First-principles data

[DFT (LDA)] Ge2O3, sheet: VBM depth below vacuum = 6.1 eV
[hybrid DFT (HSE06)] Na2AgCl3(100) slab in I4/mmm, 7.8 Å thick film: VBM depth below vacuum = 6.2 eV
[hybrid DFT (HSE06)] MgZn3O4 in C2/m, (001) surface, 11.1 Å film: VBM depth below vacuum = 6.8 eV
[DFT-PBEsol] BaBi2O6(11-20) slab in P-31m, 5.6 Å thick film: VBM depth below vacuum = 7.1 eV
[LAK] ScAgSe2(10-10) slab in P-3m1, 6.7 Å thick film: VBM depth below vacuum = 5.8 eV
[optB88-vdW] LaFI2, isolated sheet: VBM depth below vacuum = 6.5 eV
[hybrid DFT (HSE06)] TlFeBr3(001) slab in Pnma, 15.1 Å thick film: VBM depth below vacuum = 6.5 eV
[DFT (r2SCAN)] Fr2NaAsBr6(110) slab in Fm-3m, 15.6 Å thick film: VBM depth below vacuum = 6.3 eV
[HISS] V3PO7 in R3m, (11-20) surface, 4.0 Å film: VBM depth below vacuum = 5.1 eV
[hybrid DFT (HSE06)] MgCdZn3Te5(010) slab in Cm, 6.6 Å thick film: VBM depth below vacuum = 5.8 eV
[BEEF-vdW] FrYO2 in P63/mmc, (11-20) surface, 8.9 Å film: VBM depth below vacuum = 3.0 eV
[r2SCAN+D3(BJ)] BaCa3Ge2(110) slab in Pmc2_1, 8.6 Å thick film: VBM depth below vacuum = 2.4 eV
[DFT (r2SCAN)] CsAcTe2(11-20) slab in R-3m, 9.7 Å thick film: VBM depth below vacuum = 4.4 eV
[HISS+SOC] RhNbO4, thin (001)-oriented layer, ca. 13 Å thick, in the ordered crystal's own setting, outermost O sites occupied by Se: VBM depth below vacuum = 6.3 eV
[HISS+SOC] YSeF(10-10) slab in P6_3/mmc, 3.5 Å thick film: VBM depth below vacuum = 6.6 eV
[vdW-DF3-opt2] CaF2(311) slab in Fm-3m, 21.2 Å thick film: VBM depth below vacuum = 7.6 eV [expt.: CaF2 (Fm-3m): ionisation energy = 11.96 eV (printed as work function, Fermi energy plus half the gap)]
[hybrid DFT (HSE06)] Cs2NaTiCl6, thin (110)-oriented layer, approximately 11 Å thick, with Br on the outermost Cl sites: VBM depth below vacuum = 5.8 eV
[WC] InAs(001) slab in P4_2/mnm, 6.5 Å thick film: VBM depth below vacuum = 4.9 eV [expt.: InAs (F-43m): ionisation energy = 5.3 eV (photoemission threshold)]
[HLE17] NaBC(11-20) slab in P6_3/mmc, 5.6 Å thick film: VBM depth below vacuum = 3.4 eV
[DFT (r2SCAN)] SrCuSeF(100) slab in P4/nmm, 4.0 Å thick film: VBM depth below vacuum = 3.9 eV
[MVS] Ag3BrI2 in Imm2, (010) surface, 20.2 Å film: VBM depth below vacuum = 6.4 eV
[AM05] MgCd3S2Se2 in R3m, (11-20) surface, 4.2 Å film: VBM depth below vacuum = 5.9 eV
[SCAN] Fr2AsOF5(100) slab in I4mm, 6.4 Å thick film: VBM depth below vacuum = 6.0 eV
[DFT-PBEsol] NaAlI4 in I-4, (100) surface, 10.7 Å film: VBM depth below vacuum = 6.4 eV